According to HISS, Mo5Al in Cmmm (on the lattice of Nb5Al) has a calculated band gap of 0.00 eV.
According to rev-vdW-DF2, RuTa2 in P-3m1, No. 164 (remark: doubtful: it includes the strain energy of another functional's geometry) has a formation energy of -0.30 eV/atom.
At the HSE06 level, AlHfPd2 in P4/mmm, No. 123 shows a formation energy of -0.87 eV/atom.
At the PBE0 level, O5SW2 in P4mm, No. 99 (remark: without LO-TO splitting) shows a highest zone-center phonon frequency of 1089 cm-1.